DFT results

We ran r²SCAN on In4Pt3Sr2 (P-62m, No. 189) and found that its net moment is 0.00 μB per atom. When Ni6Ba2As5 (I4/mmm, No. 139) is calculated with r²SCAN, the net moment is 0.00 μB per atom. We ran r²SCAN+rVV10 on V3K3O8 (P-3m1, No. 164) and found that its net moment is 0.00 μB per atom. When AlSc2 (P63/mmc, No. 194) is calculated with r²SCAN (remark: the magnetic order is undecided), the net moment is 0.26 μB per atom. When M'-holmium orthotantalate is calculated with r²SCAN+rVV10 (remark: 4f moments left out), the net moment is 0.00 μB per atom. When RbMo3Se3 (P63/m) is calculated with r²SCAN, the net moment is 0.00 μB per atom. When FeMn5 (Cmmm, No. 65) is calculated with r²SCAN, the net moment is 0.00 μB per atom. When In32CuAs7P24 (Cmm2, No. 35) is calculated with r²SCAN+rVV10, the net moment is 0.00 μB per atom. When Al2Ni6La3 (Im-3m, No. 229) is calculated with r²SCAN, the net moment is 0.13 μB per atom. We ran r²SCAN on Ho2VO8P (I-4m2, No. 119) (remark: 4f moments left out) and found that its net moment is 0.00 μB per atom. We ran r²SCAN on Zr2Ag3F14 (P-1, No. 2) and found that its net moment is 0.00 μB per atom. We ran r²SCAN on La4ReSi5O18 (P1) (remark: the magnetic order is undecided) and found that its net moment is 0.04 μB per atom. We ran HSE06+D3 on Ga3N20O56As (I-4, No. 82) and found that its net moment is 0.00 μB per atom. When CuZn3InS5 (C2221) is calculated with HSE06, the net moment is 0.00 μB per atom. We ran r²SCAN on Ir5HfY4 (P4/mmm, No. 123) and found that its net moment is 0.00 μB per atom. When Zr7YBa16O32 (P4/mmm, No. 123) is calculated with r²SCAN0 (remark: the magnetic order is undecided), the net moment is 0.02 μB per atom.